DFT results

Within DFT (r2SCAN), YLiSSe (Cmm2) is found to have an electron band mass of 0.52 mₑ.
trigonal YScAlN3 (P3m1) was studied in LAK, where its electron band mass equals 0.34 mₑ.
rhombohedral HfZrRh2P2 (R3m) was studied in DFT (PBEsol), where its electron band mass equals 0.30 mₑ.
Within DFT-LDA, monoclinic RbKTl2Br4 (P2/m) is found to have an electron band mass of 0.38 mₑ.
trigonal Zr2TiS2Se4 (P3m1) was studied in TASK (remark: doubtful), where its electron band mass equals 0.46 mₑ.
Within MS-B86bl, ZnAgAsO4 (Cmcm) is found to have an electron band mass of 0.27 mₑ.
Within MGGAC, rhombohedral La6IrO12 (R-3) (remark: doubtful) is found to have an electron band mass of 3.92 mₑ.
Within hybrid DFT (HSE06), Al4BSb5 (Imm2) (remark: doubtful) is found to have an electron band mass of 0.20 mₑ.
tetragonal ZnHfN2 (I-42d) was studied in HLE17, where its electron band mass equals 0.74 mₑ.
Within DFT (PBEsol), hexagonal FrScO2 (P63/mmc) is found to have an electron band mass of 0.39 mₑ.
monoclinic InGaV2O8 (C2/m) was studied in DFT (r2SCAN) (remark: doubtful), where its electron band mass equals 3.17 mₑ.
Al2AsSb (Pmm2) was studied in DFT-LDA, where its electron band mass equals 0.26 mₑ.
Within DFT-LDA, orthorhombic LiMgGaO3 (Imm2) is found to have an electron band mass of 0.34 mₑ.
rhombohedral Sr2SI2 (R-3m) was studied in rVV10, where its electron band mass equals 0.83 mₑ.
Within TASK, NaLiCuPS4 (I-4) is found to have an electron band mass of 1.48 mₑ.
Within DFT (r2SCAN), rhombohedral Ni2ZrTiO6 (R3) (remark: doubtful) is found to have an electron band mass of 2.18 mₑ.
Within r2SCAN+rVV10, orthorhombic Cd4MgSe2Te3 (Imm2) is found to have an electron band mass of 0.12 mₑ.
Within vdW-DF2, HgInBr (F-43m) is found to have an electron band mass of 0.55 mₑ.
Within rVV10, trigonal HfSnPtS6 (P3m1) is found to have an electron band mass of 0.52 mₑ.
Within DFT (r2SCAN), Ti4Ni4In2SbP (I-4) is found to have an electron band mass of 0.59 mₑ.
Within DFT (PBEsol), monoclinic Ba2SrPbTe3S (Pm) (remark: doubtful) is found to have an electron band mass of 0.43 mₑ.
Within r2SCAN+rVV10, rhombohedral SrMnF6 (R-3m) (remark: doubtful) is found to have an electron band mass of 2.16 mₑ.
Within DFT (PBEsol), cubic LaRhTe (F-43m) is found to have an electron band mass of 0.33 mₑ.
Within DFT (r2SCAN), LiIrS2 (P-3m1) (remark: doubtful) is found to have an electron band mass of 0.59 mₑ.
Within DFT (r2SCAN), monoclinic Ca2AgAuO4 (C2/m) (remark: doubtful) is found to have an electron band mass of 1.03 mₑ.
monoclinic W2SeSTe2 (Pm) was studied in r2SCAN+rVV10 (remark: doubtful), where its electron band mass equals 0.61 mₑ.
Within DFT-LDA, orthorhombic AlIn3O4Cl4 (Fmm2) is found to have an electron band mass of 0.33 mₑ.
MgZn2CdS2Se2 (Pm) was studied in DFT (PBEsol), where its electron band mass equals 0.14 mₑ.
Sr4As2BrI (R-3m) was studied in HISS, where its electron band mass equals 0.41 mₑ.
Within DFT (r2SCAN), ZrSn2C3 (Imm2) is found to have an electron band mass of 0.33 mₑ.
tetragonal CsCoO2 (P4/nmm) was studied in r2SCAN+rVV10 (remark: not the ground state; doubtful: it relaxed to a cell whose proportions differ from the given one's by over 8%), where its electron band mass equals 4.16 mₑ.
Within rVV10, trigonal AlAsSiSe (P3m1) (remark: doubtful) is found to have an electron band mass of 0.43 mₑ.